* (10-10) Ca2Cu3Zn surface (P63/mmc, no. 194), 13.8 Å film: HSE06 N(E) within ~0.2 eV of EF 0.450 states/eV per atom